DyRuNi (space group Imma), -1.2% biaxial strain in the (100) plane; DFT (PBEsol) (remark: doubtful: the cells may be in different spin or electronic states, so their differences needn't come from the stated change); total magnetic moment per atom: 1.63 μB/atom
Ag6AsPO8 (space group R3, No. 146); HSE06 hybrid DFT (remark: doubtful); calculated E_g (direct): 1.637 eV
Zr2HfCo2S8 (space group C2/m, No. 12); DFT-LDA (remark: doubtful: it includes the strain energy of another functional's geometry); E_form: -1.27 eV per atom
C10H8 (space group P21/c, No. 14), P = 0.5 GPa; r2SCAN+D3(BJ); lowest zone-center optical phonon frequency (negative if imaginary): 67.86 cm^-1
ZrSrSe3 (space group Pnma, No. 62), -0.5% [001] uniaxial strain; HSE12s; calculated VBM–CBM gap: 0.88 eV
C6H4Te4 (space group P21/c, No. 14); rVV10; volume per atom: 18.4 Å³ per atom
tetragonal WSrO4, +1.5% [110] uniaxial strain; HSE06 hybrid DFT; calculated E_g (direct): 6.054 eV; E_strained − E_unstrained: 0.870 meV atom⁻¹; tension-positive uniaxial stress: 1.339 GPa
BaBF5 (space group Pmn21, No. 31); MGGAC; 50th-percentile optical transition energy: 18.53 eV
AlGa2Ni4Lu (space group R-3m, No. 166), -1% biaxial strain parallel to (10-10); HSE06 hybrid DFT; mean density of states in a window of roughly ±0.2 eV centred on E_F: 0.347 states/eV per atom; E_strained − E_unstrained: 1.676 meV atom⁻¹; mean in-plane normal stress in the tension-positive convention: -1.837 GPa
AlNiCoTa (space group F-43m, No. 216); PET-OMat-S (machine-learned potential); E_form: -0.43 eV per atom
MnNiCa3O6 (space group R-3c, No. 167), -1.2% biaxial strain parallel to (11-20); DFT (PBEsol) (remark: not the ground state); volume per atom: 11.1 Å³ per atom
RuPtGeSi (space group Pm, No. 6); r2SCAN meta-GGA; volumetric mass density: 11.12 g/cm^3; nearest-neighbor distance averaged over all atoms: 2.447 Å; unit cell dimension a: 5.728 Å; lattice parameter b: 3.234 Å; c: 6.399 Å; angle between the a and c axes of the conventional cell: 90.09 degrees